{"compound": "amorphous InGaZnO4 of low density (5.53 g/cm³)", "system": "O atom (of a hydroxyl; neighbours Ga at 1.92 Å (which has 4 O), Zn at 1.96 Å (4 O), Zn at 2.39 Å (5 O); H at 0.974 Å; 0.97 Å from the defect) at interstitial H (charge +1; as a hydroxyl; nearest metals Zn at 2.3 Å, Ga at 2.4 Å, Zn at 2.8 Å, Zn at 2.9 Å and Zn at 3.1 Å)", "method": "r2SCAN with half a core hole", "remark": "such values missed their lab check; a learned potential made the glass", "change in oxygen K-edge X-ray absorption onset energy from that of the same atom without the defect [eV]": 2.13, "O K-edge XANES centroid shift (same atom, with defect minus without) [eV]": 1.16}